First-principles data

Bi2O2Se3Sr2 (C2/m), S_Se center (10-fold site), 1 in 9; HSE06 hybrid DFT; calculated widest gap in the density of states around E_F 1.735 eV; calculated energy separation between the highest filled and lowest empty states 1.735 eV
ZrNb4CrC6 (P2/m), neutral Nb vacancy (site 2 of 2), 24-atom cell; DFT (PBEsol) (remark: not the ground state); DOS within ~0.4 eV of E_F 0.394 states/eV per atom; total spin moment per cell 0.000 Bohr magnetons; max. atomic spin moment m_s 0.000 Bohr magnetons
InS6Ti3 (P-3m1), O_S center (site 1 of 3), 1 in 24; PBEsol+DMFT; maximum long-time d-shell magnetic moment in the paramagnetic phase 0.159 Bohr magnetons; largest equal-time local magnetic moment of any d shell 1.496 Bohr magnetons
F6NiPd(11-20) (R-3), 12.3 Å film; r2SCAN+rVV10; net magnetization 0.25 μB per atom
HfNb2S8Zr (C2/m); HSE06+D3(BJ); DOS within ~0.4 eV of E_F 0.289 states/eV per atom
Ba4InO (I41/a), (001) surface, 4.5 Å film; r2SCAN+rVV10; vacuum work function 2.20 eV
Br3Cs (R-3m), S_Br center (2-fold site), 1 in 24; PBE0-1/3; total spin moment per cell 1 Bohr magnetons; max. atomic spin moment m_s 0.493 Bohr magnetons
delafossite AgO2Sc; MACE-MPA-0 (machine-learned potential); formation energy from the elements -2.41 eV atom⁻¹
2H-Te2W, Se_W center, 25% Se; r2SCAN+rVV10; a-axis length 3.576 Å; c-axis length 14.49 Å; average nearest-neighbor distance at the 6-coordinate dopant site 3.060 Å; change in cell volume per atom 3.029 %
KSb5V3 (P6/mmm), neutral Vac_Sb center (3-fold site), 27-atom cell, from the pure elements; MACE-MPA-0 (machine-learned potential); ΔE_f 1.16 eV
perovskite O3RuY(001), 10.2 Å film; MACE-MPA-0 (machine-learned potential); γ_surf 1.36 J/m²
ZrPS (P4/nmm), (100) surface, 8.9 Å film; r2SCAN+SOC; γ_surf 1.17 J/m²
Ca2B2SiO7 (P-421m), S substituting for O (next to 2 B), 1 in 28; r2SCAN meta-GGA; substitution energy 6.47 eV
ScPd2In2 (P-3m1); mBEEF; DOS within ~0.4 eV of E_F 0.342 states/eV per atom
Ba2Sr3CaO6 (C2); MACE-MPA-0 (machine-learned potential); formation energy from the elements -2.76 eV atom⁻¹
C3Nb2Ti(010) (C2/m), 9.3 Å film; r2SCAN meta-GGA; γ_surf 3.44 J/m²
MgIrGe (P-62m); DFT (PBEsol) (remark: doubtful); DOS within ~0.2 eV of E_F 0.344 states/eV per atom
IrMgTaZn(110) (F-43m), 17.7 Å film; DFT-LDA; calculated energy band gap 0.00 eV
SrNbNO2 (P4mm), C substituting for N, 1 in 8; r2SCAN meta-GGA; total spin moment per cell 1 Bohr magnetons; max. atomic spin moment m_s 0.492 Bohr magnetons
BiCuPdSe3(010) (P212121), 7.9 Å film; r2SCAN+D3(BJ)-ATM+SOC (remark: doubtful: it includes the strain energy of another functional's geometry); γ_surf 0.69 J/m²
BiF5Sr(110) (C2/c), 8.4 Å film; HSE06 hybrid DFT; conduction band minimum below the vacuum level 1.50 eV
rhombohedral BiFeO3 (R3c), Ga_Fe center, 1 in 8; r2SCAN meta-GGA; a-axis length 5.573 Å; c-axis length 13.87 Å; average nearest-neighbor distance at the 6-coordinate dopant site 2.011 Å; change in cell volume per atom -0.155 %
InAlN2 (Pmm2), Si substituting for In (site 1 of 2), 1 in 12; r2SCAN meta-GGA; calculated widest gap in the density of states around E_F 1.424 eV; calculated energy separation between the highest filled and lowest empty states 0.000 eV [experimental value: Al0.5In0.5N (alloy, wurtzite, P63mc): optical gap 2.56 eV (film, sputtered on sapphire, degenerate n-type 10^20-10^21 cm-3, Burstein-Moss shifted)]
CaCu2P2Sr (P-3m1); r2SCAN meta-GGA; a-axis length 4.058 Å; c-axis length 8.191 Å; volumetric mass density 4.502 g/cm^3; nearest-neighbor distance averaged over all atoms 2.597 Å; avg. distance from Ca to its 12 NNs 3.043 Å